Calculated properties

crystal	space group	case	theory	remark	result
Tl3In2P3S3	Pmm2	-	r²SCAN	-	mean Tl–neighbor distance (4 nearest neighbors) 2.589 Å
SrNiAgGa	R3m	on the lattice of SrNiCuGa	r²SCAN	-	softest optical mode frequency at q = 0 (negative if unstable) 94.11 1/cm
orthorhombic Cs3H2F	Immm, orthorhombic	-	r²SCAN	without LO-TO splitting	top zone-centre optical mode 612 1/cm
trigonal KLuSe2	P-3m1, trigonal	+1% biaxial strain in the (10-10) plane	r²SCAN	-	strain-induced change in total energy 1.509 meV per atom; avg. in-plane stress (+ = tension) 0.844 GPa